First-principles data

formula & space group & method & result \\
\hline
hexagonal MnFeP & P-62m & DFT (r2SCAN) & single-crystal elastic constant C11 334 GPa; single-crystal elastic constant C12 106 GPa; single-crystal elastic constant C13 136 GPa; single-crystal elastic constant C33 281 GPa; single-crystal elastic constant C44 130 GPa \\
VTe$_3$ & Cmcm & r2SCAN+rVV10 & single-crystal elastic constant C44 11.9 GPa; single-crystal elastic constant C55 45.3 GPa; single-crystal elastic constant C66 20.0 GPa \\
Ba$_3$Mg$_2$ & P4/mmm & DFT (r2SCAN) & single-crystal elastic constant C11 22.0 GPa; single-crystal elastic constant C12 8.4 GPa; single-crystal elastic constant C13 9.7 GPa; single-crystal elastic constant C33 19.5 GPa; single-crystal elastic constant C44 12.2 GPa; single-crystal elastic constant C66 12.3 GPa \\
Ca$_2$CoSi$_2$ & C2/m & DFT (r2SCAN) & single-crystal elastic constant C46 4.2 GPa \\
NH$_4$FeBr$_3$ & P1 & r2SCAN+U+rVV10 & single-crystal elastic constant C11 38.5 GPa; single-crystal elastic constant C12 11.7 GPa; single-crystal elastic constant C13 9.2 GPa; single-crystal elastic constant C22 29.2 GPa; single-crystal elastic constant C23 12.7 GPa; single-crystal elastic constant C33 30.6 GPa \\
La$_2$Cu$_3$Zn$_4$Ga & P$\bar{4}$m2 & DFT (r2SCAN) & single-crystal elastic constant C11 127 GPa; single-crystal elastic constant C12 39.8 GPa; single-crystal elastic constant C13 80.2 GPa; single-crystal elastic constant C33 91.9 GPa; single-crystal elastic constant C44 21.4 GPa; single-crystal elastic constant C66 -0.2 GPa \\
AsS$_5$F & P1 & r2SCAN+rVV10 & single-crystal elastic constant C45 -1.6 GPa; single-crystal elastic constant C46 -2.1 GPa; single-crystal elastic constant C56 1.7 GPa \\
Mg$_5$ZnSn & P4/mmm & DFT (r2SCAN) & single-crystal elastic constant C11 81.6 GPa; single-crystal elastic constant C12 21.3 GPa; single-crystal elastic constant C13 36.0 GPa; single-crystal elastic constant C33 69.5 GPa; single-crystal elastic constant C44 28.7 GPa; single-crystal elastic constant C66 20.6 GPa \\